Calculated properties

Calculations on aqueous [Cu(C2H3O3)(H2O)4]⁺ (octahedral, doublet, ligand bound by 1 alcohol OH and 1 carboxyl O, protonated at coordinated alcohol O; ligand, in any protonation state: glycolate) with B3LYP-D4/C-PCM with no outer waters yield a Cu–O(carboxyl) bond length of 1.933 Å, a bond length from Cu to the ligand's alcohol OH of 2.060 Å, a length of the shortest Cu–OH₂ bond of 2.015 Å and a longest Cu–O(H2O) bond of 2.343 Å.